Simulation summary

Task: estimate the r2SCAN+rVV10 result for Na3Y2USe6 (space group C2/m).
Answer: nearest neighbours (Y–Se) 2.87 Å, nearest neighbours (U–Se) 2.94 Å and nearest neighbours (Na–Se) 2.97 Å

Q: What does DFT-r2SCAN give for Na[B(OH)3][B3O3F2(OH)2] (space group P-1)?
A: The field gradient Vzz (Na) is -0.54 ×10²¹ V/m², the field gradient's asymmetry (Na) is 0.87, the quadrupole coupling size (Na) is 1.37 MHz and the highest NQR line (Na) is 0.766 MHz.

Q: What does r2SCAN shifted to the HSE06 gap give for NaSnO(AsO4) (space group C2/c)?
A: The refractive index at long wavelengths is 1.76, the electronic permittivity is 3.09, the refractive index at 589 nm is 1.78, the birefringence at long wavelengths is 0.044, the birefringence at 589 nm is 0.046 and the Abbe number is 42.

Q: What does r2SCAN+rVV10 give for CaAl2Si2-type Cd2BaAs2?
A: The mean electron mass is 0.14 m_e.

Task: estimate the DFT-r2SCAN result for Mg3Pd4Au intermetallic (space group No. 47).
Answer: interband ε2 (3 eV) 7.9 and interband ε2 (5 eV) 4.7

Task: estimate the DFT-HSE06 result for SmTl2P2S7 (space group No. 15) (remark: 4f levels left out).
Answer: computed least direct gap 3.11 eV, computed band gap with spin-orbit coupling 3.04 eV and computed least direct gap with spin-orbit coupling 3.06 eV

Task: estimate the DFT-r2SCAN result for Ta7Cr intermetallic (space group No. 166).
Answer: net moment 0.00 μB/atom

Q: What does DFT-HSE06 give for the neodymium magnesium nickel hydride NdMgNi4H7 (space group No. 216) (remark: 4f levels left out)?
A: The computed band gap is 0.69 eV.